Computed values

Calculations on the gas-phase dissociation InMe(AsH3)⁺ → InMe⁺ + AsH3 with ωB97M-V//ωB97X-D3(BJ) (remark: not checked against measurements) yield a dissociation energy at 0 K of 0.58 eV. Calculations on the gas-phase dissociation WCl4(NH2)⁺ → WCl4⁺ + NH2 with ωB97M-V//ωB97X-D3(BJ) (remark: not checked against measurements) yield a dissociation energy at 0 K of 2.77 eV.